transition-state theory on HSE06-D3(BJ)//r²SCAN+rVV10 run on clean Si(111)-(2×2) with adatoms, reaction Si2H6(g) → SiH3* + SiH3* (dissociative adsorption; SiH3 goes to the Si adatom and SiH3 to the Si rest atom) at an adatom and the nearest rest atom (bare Si and bare Si), cell cross-section 1.54 nm² parallel to the surface (remark: r2SCAN+rVV10 missed its lab check on barriers) finished: log₁₀ of the rate of crossing the barrier from the gas, per free site, in s⁻¹, at p = 1 Torr and T = 400 °C = 2.1, log₁₀ of the rate of crossing the barrier from the gas, per free site, in s⁻¹, at p = 1 Torr and T = 600 °C = 2.2, log₁₀ of the rate of crossing the barrier from the gas, per free site, in s⁻¹, at p = 1 Torr and T = 800 °C = 2.3, log₁₀ of the rate of crossing the barrier from the gas, per free site, in s⁻¹, at p = 1 Torr and T = 1000 °C = 2.4, log10(k/s⁻¹) from the adsorbed state at 400 °C = 7.9, log10(k/s⁻¹) from the adsorbed state at 600 °C = 8.7
transition-state theory on rev-vdW-DF2//r²SCAN+rVV10 run on hydroxylated (101) surface of α-cristobalite SiO2, 4.9 OH nm⁻², all single silanols, reaction O-W(NtBu)2(NMe2)* + H2O → O-W(NtBu)2(OH)* + HNMe2 (co-reactant's ligand exchange; following O-H* + W(NtBu)2(NMe2)2 → O-W(NtBu)2(NMe2)* + HNMe2; the grafted W is bonded to one O of the surface), cell cross-section 1.63 nm² parallel to the surface (remark: r2SCAN+rVV10 missed its lab check on barriers; the products lie above the transition state) finished: log₁₀ of the rate of crossing the barrier from the gas, per free site, in s⁻¹, at p = 1 Torr and T = 100 °C = 2.7, log₁₀ of the rate of crossing the barrier from the gas, per free site, in s⁻¹, at p = 1 Torr and T = 200 °C = 2.3, log₁₀ of the rate of crossing the barrier from the gas, per free site, in s⁻¹, at p = 1 Torr and T = 300 °C = 2.1, log₁₀ of the rate of crossing the barrier from the gas, per free site, in s⁻¹, at p = 1 Torr and T = 400 °C = 1.9, log10(k/s⁻¹) from the adsorbed state at 100 °C = 5.0, log10(k/s⁻¹) from the adsorbed state at 200 °C = 6.4
transition-state theory on rev-vdW-DF2//r²SCAN+rVV10 run on (2×1) Si0.5Ge0.5(100) with one fluorine atom chemisorbed on each atom of the surface dimers, etch step F2(g) → F (on a further Si) + F (on the site's own Si and its neighbour Ge), with the surface's Si-Ge parted (the first reaction of F2 near the Si-Si back bond of (*Ge)(*GeF)(*Si)SiF), at a site with one Si that starts bonded to F at 1.59, Si at 2.35, Ge at 2.39 and Ge at 2.47 Å, 1.22 nm² cell (remark: r2SCAN+rVV10 missed its lab check on barriers; another bond may react more easily; one random arrangement of the alloy; the saddle may be that of another motion) finished: base-10 logarithm of the reaction rate in s⁻¹ per unoccupied site, starting from the gaseous reactant at 1 Torr and 25 °C = 4.6, base-10 logarithm of the reaction rate in s⁻¹ per unoccupied site, starting from the gaseous reactant at 1 Torr and 250 °C = 4.3, base-10 logarithm of the reaction rate in s⁻¹ per unoccupied site, starting from the gaseous reactant at 1 Torr and 600 °C = 4.2